Computed values

Formula; Space group; Case; Method; Result; measured
Zr2ON2; C2/m, monoclinic; -; DFT (r2SCAN); V/N 12.2 Å³ per atom; -
Ag2SiP2; I-42d, tetragonal; -; DD-RSH-CAM with spin-orbit coupling; theoretical energy band gap 0.69 eV; -
NiAlGe; F-43m, cubic; -; r2SCAN+rVV10; "shear elastic modulus 60 GPa; modulus of elasticity in tension 157 GPa"; -
MgCd4S5; I-4; -; DFT (r2SCAN); ion-clamped dielectric constant (r²SCAN) 5.04; -
Mg5GaSn; P4/mmm, tetragonal; -; DFT (r2SCAN); bulk elastic modulus 47 GPa; -
Y4As3; R-3m, rhombohedral; -; r2SCAN+rVV10; "shear elastic modulus 38 GPa; modulus of elasticity in tension 96 GPa"; -
YIn2Te4; R-3m; -; rev-vdW-DF2; "density 5.44 g/cm³; ΔE vs. competing phases 68 meV atom⁻¹; electronic DOS g(E_F) 0.43 per eV per atom"; -
Ag2CdSiS4; Pc; -; DFT (r2SCAN); V/N 22.3 Å³ per atom; -
copper(II) thiocyanate; P-1, triclinic; -; r2SCAN+rVV10; bulk elastic modulus 23 GPa; -
V5Se4; I4/m, tetragonal; -; DFT-PBEsol; bulk elastic modulus 128 GPa; -
ZnHfF6; R-3, rhombohedral; -; DFT (r2SCAN); V/N 14.5 Å³ per atom; -
Ge12Sb6NTe24; P1; no spin; r2SCAN+rVV10; V/N 29.6 Å³ per atom; -
Bi3PtO7; C222_1, orthorhombic; (121) surface plane; r2SCAN+rVV10; surface energy per unit area 0.84 J/m2; -
Cu2CdSnSe3S; Cm, monoclinic; -; DFT (r2SCAN); bulk elastic modulus 63 GPa; -
SrAu5; P6/mmm, hexagonal; -; DFT (r2SCAN); "surface energy γ of the lowest-energy face in its most stable termination 0.73 J/m2; WF of the most easily formed facet in its most stable termination 4.16 eV"; -
lead; Fm-3m, cubic; (331) surface plane; DFT (r2SCAN); surface energy per unit area 0.33 J/m2; Pb (fcc, Fm-3m): mean surface energy 0.56 J/m²